## cubic Y2O3, Y-site vanadium, ground-state structure at each charge state q
DFT-HSE06 results
remark: the supercell may bias an open shell's anisotropy; not checked against measurements
∂E^f/∂ε_biax, (001) plane, tensile ε > 0, q = -1, E_F = VBM: 45 meV/%
lowest slope of formation energy vs. tensile strain among defect orientations, uniaxial stress along [110], charge -1, Fermi level at the valence band maximum: 6 meV/%
max ∂E_form/∂ε for [110] uniaxial stress, tension positive, maximum taken over orientations, charge state q = -1, ε_F = VBM: 30 meV/%

## corundum (Al2O3), complex formed by Al-site Mg and an Al monovacancy (MgAl–VAl), ground-state structure at each charge state q
DFT-HSE06 results
remark: the pair may not be bound; the supercell may bias an open shell's anisotropy; not checked against measurements
∂E^f/∂ε_biax, (001) plane, tensile ε > 0, q = -2, E_F = VBM: -340 meV/%
lowest slope of formation energy vs. tensile strain among defect orientations, uniaxial stress along [100], charge -2, Fermi level at the valence band maximum: -145 meV/%
max ∂E_form/∂ε for [100] uniaxial stress, tension positive, maximum taken over orientations, charge state q = -2, ε_F = VBM: -100 meV/%

## bixbyite In2O3 (Ia-3), Hf on In's site next to interstitial O, in its lowest form at each charge
DFT-HSE06 results
remark: the pair may not be bound; the supercell may bias an open shell's anisotropy; not checked against measurements
min. slope of formation energy vs. (001) biaxial tensile strain across orientational variants of the defect, q = +2, E_F = VBM: -127 meV/%
largest (most positive) strain derivative of the formation energy among defect orientations, (001) biaxial tension, charge state +2, Fermi level at the valence band maximum: -75 meV/%
lowest slope of formation energy vs. tensile strain among defect orientations, uniaxial stress along [110], charge +2, Fermi level at the valence band maximum: -70 meV/%
max ∂E_form/∂ε for [110] uniaxial stress, tension positive, maximum taken over orientations, charge state q = +2, ε_F = VBM: -15 meV/%

## rhombohedral LaAlO3 (R-3c), N on O's site next to a vacancy of O, in its lowest form at each charge
DFT-r2SCAN results
remark: rough, as the host's stress is far from linear; the supercell may bias an open shell's anisotropy; not checked against measurements
strain derivative of the formation energy in charge state 0 under tensile biaxial strain in the (001) plane: -15 meV/%
minimum ∂E_form/∂ε over orientations, uniaxial tension along [100] with lateral relaxation, charge state 0: -58 meV/%
maximum ∂E_form/∂ε over orientations, uniaxial tension along [100] with lateral relaxation, charge state 0: 41 meV/%

## alpha-quartz SiO2 (P3221), Sn on Si's site next to interstitial Li, in its lowest form at each charge
DD-r²SCAN results
remark: the supercell may bias an open shell's anisotropy; not checked against measurements
strain derivative of the formation energy in charge state 0 under tensile biaxial strain in the (001) plane: -172 meV/%
minimum ∂E_form/∂ε over orientations, uniaxial tension along [100] with lateral relaxation, charge state 0: -112 meV/%
maximum ∂E_form/∂ε over orientations, uniaxial tension along [100] with lateral relaxation, charge state 0: -33 meV/%

## monoclinic Ga2O3, Ga-site vanadium, ground-state structure at each charge state q
DD-r²SCAN results
remark: the supercell may bias an open shell's anisotropy; not checked against measurements
∂E^f/∂ε_biax, (001) plane, tensile ε > 0, q = +1, E_F = VBM: 27 meV/%
strain derivative of the defect formation energy under uniaxial tension along [100], charge state +1, Fermi level at the VBM: 21 meV/%

## alpha-quartz GeO2, complex formed by Ge-site Al and O-site N (AlGe–NO), ground-state structure at each charge state q
DD-r²SCAN results
remark: the supercell may bias an open shell's anisotropy; depends on the cell's size; not checked against measurements
∂E^f/∂ε_biax, (001) plane, tensile ε > 0, q = +1, E_F = VBM: -43 meV/%
lowest slope of formation energy vs. tensile strain among defect orientations, uniaxial stress along [100], charge +1, Fermi level at the valence band maximum: -50 meV/%
max ∂E_form/∂ε for [100] uniaxial stress, tension positive, maximum taken over orientations, charge state q = +1, ε_F = VBM: 33 meV/%

## baddeleyite-type HfO2, complex formed by Hf-site Mg and Hf-site Y (MgHf–YHf), ground-state structure at each charge state q
DD-r²SCAN results
remark: the supercell may bias an open shell's anisotropy; not checked against measurements
strain derivative of the formation energy in charge state 0 under tensile biaxial strain in the (001) plane: -103 meV/%
slope of defect formation energy vs. axial tensile strain, uniaxial stress in the [100] direction, q = 0: -85 meV/%

## rutile SnO2, Sn-site Ir (IrSn), ground-state structure at each charge state q
DFT-r2SCAN results
remark: the supercell may bias an open shell's anisotropy; not checked against measurements
strain derivative of the formation energy in charge state 0 under tensile biaxial strain in the (001) plane: 81 meV/%
slope of defect formation energy vs. axial tensile strain, uniaxial stress in the [100] direction, q = 0: 16 meV/%

## cubic CaF2, complex formed by F-site O and a F self-interstitial (O_{F}–F_{i}), ground-state structure at each charge state q
DD-r²SCAN results
remark: the supercell may bias an open shell's anisotropy; not checked against measurements
∂E^f/∂ε_biax, (001) plane, tensile ε > 0, q = -1, E_F = VBM: -85 meV/%
lowest slope of formation energy vs. tensile strain among defect orientations, uniaxial stress along [110], charge -1, Fermi level at the valence band maximum: -29 meV/%
max ∂E_form/∂ε for [110] uniaxial stress, tension positive, maximum taken over orientations, charge state q = -1, ε_F = VBM: -18 meV/%

## zircon-type HfSiO4, complex formed by Hf-site La and Hf-site Ti (LaHf–TiHf), ground-state structure at each charge state q
HSEsol results
remark: the supercell may bias an open shell's anisotropy; not checked against measurements
strain derivative of the formation energy in charge state 0 under tensile biaxial strain in the (001) plane: -176 meV/%
minimum ∂E_form/∂ε over orientations, uniaxial tension along [100] with lateral relaxation, charge state 0: -109 meV/%
maximum ∂E_form/∂ε over orientations, uniaxial tension along [100] with lateral relaxation, charge state 0: -57 meV/%

## cubic Sc2O3 (Ia-3), Al on Sc's site next to Zr on Sc's site, in its lowest form at each charge
DFT-HSE06 results
remark: the supercell may bias an open shell's anisotropy; not checked against measurements
lower bound over defect orientations of the formation energy change per unit tensile biaxial strain in the (001) plane, defect charge 0: 60 meV/%
maximum dE_f/dε over defect orientations for biaxial tensile strain in the (001) plane, charge state 0: 73 meV/%
minimum ∂E_form/∂ε over orientations, uniaxial tension along [110] with lateral relaxation, charge state 0: 14 meV/%
maximum ∂E_form/∂ε over orientations, uniaxial tension along [110] with lateral relaxation, charge state 0: 38 meV/%

## ordered Hf0.5Zr0.5O2 (Pc, No. 7), complex formed by O-site F and Hf-site La (FO–LaHf), alloy with ordered site occupancies, energetically preferred defect structure taken separately for each charge
DD-r²SCAN results
remark: the supercell may bias an open shell's anisotropy; not checked against measurements
∂E^f/∂ε_biax, (001) plane, tensile ε > 0, q = -1, E_F = VBM: -285 meV/%
strain derivative of the defect formation energy under uniaxial tension along [100], charge state -1, Fermi level at the VBM: -43 meV/%

## Cu2O (Pn-3m, No. 224), complex formed by O-site Cl and Cu-site Mg (ClO–MgCu), ground-state structure at each charge state q
DFT-r2SCAN results
remark: the supercell may bias an open shell's anisotropy; not checked against measurements
min. slope of formation energy vs. (001) biaxial tensile strain across orientational variants of the defect, q = -1, E_F = VBM: -81 meV/%
largest (most positive) strain derivative of the formation energy among defect orientations, (001) biaxial tension, charge state -1, Fermi level at the valence band maximum: 100 meV/%
lowest slope of formation energy vs. tensile strain among defect orientations, uniaxial stress along [110], charge -1, Fermi level at the valence band maximum: -17 meV/%
max ∂E_form/∂ε for [110] uniaxial stress, tension positive, maximum taken over orientations, charge state q = -1, ε_F = VBM: 32 meV/%

## Si2N2O (Cmc2_1, No. 36), complex formed by Si-site Al and Si-site B (AlSi–BSi), ground-state structure at each charge state q
DD-r²SCAN results
remark: the supercell may bias an open shell's anisotropy; not checked against measurements
∂E^f/∂ε_biax, (001) plane, tensile ε > 0, q = +1, E_F = VBM: 119 meV/%
strain derivative of the defect formation energy under uniaxial tension along [100], charge state +1, Fermi level at the VBM: 56 meV/%

## rock-salt MgO, complex formed by Mg-site Al and a Mg monovacancy (AlMg–VMg), ground-state structure at each charge state q
DD-r²SCAN results
remark: the supercell may bias an open shell's anisotropy; not checked against measurements
min. slope of formation energy vs. (001) biaxial tensile strain across orientational variants of the defect, q = +1, E_F = VBM: -8 meV/%
largest (most positive) strain derivative of the formation energy among defect orientations, (001) biaxial tension, charge state +1, Fermi level at the valence band maximum: 41 meV/%
lowest slope of formation energy vs. tensile strain among defect orientations, uniaxial stress along [110], charge +1, Fermi level at the valence band maximum: -16 meV/%
max ∂E_form/∂ε for [110] uniaxial stress, tension positive, maximum taken over orientations, charge state q = +1, ε_F = VBM: 19 meV/%